Calculated properties

| Compound | Symmetry | Theory | Remark | Direction-averaged hole mass mh (harmonic mean) [m_e] |
|---|---|---|---|---|
| BaHfS3 | C2/m | r²SCAN+SOC | doubtful | 0.468 |
| Cu2In2SeSTe2 | C2 | DFT (r2SCAN) | doubtful: the gap is so narrow that the bands may be inverted | 0.350 |
| Tl₂HSI | P4mm, No. 99 | AK13 | - | 0.698 |
| B₅N₂P₂As | Cm, No. 8 | rev-vdW-DF2 | doubtful: the gap is so narrow that the bands may be inverted | 0.356 |